* polar orthorhombic ZrO$_2$, substitutional carbon on the oxygen site (CO), 4a site (0.13, 0.43, 0.36), most favorable growth conditions for the defect: r2SCAN with HSE06 band edges (remark: further charges may be stable) formation energy with Fermi level at valence band top (charge +4) -6.62 eV, formation energy with Fermi level at valence band top (charge +3) -4.20 eV, formation energy with Fermi level at valence band top (charge +2) -1.55 eV, formation energy with Fermi level at valence band top (charge +1) 1.40 eV, formation energy with Fermi level at valence band top (charge 0) 4.38 eV, formation energy with Fermi level at valence band top (charge -1) 7.33 eV
* rhombohedral Rb$_2$Cd(SeO$_3$)$_2$ (R-3m), substitutional indium on the cadmium site (InCd), under the most favorable growth conditions for the defect: r2SCAN with HSE06 band edges formation energy with Fermi level at valence band top (charge +1) -2.49 eV, formation energy with Fermi level at valence band top (charge 0) 1.93 eV, formation energy with Fermi level at valence band top (charge -1) 5.47 eV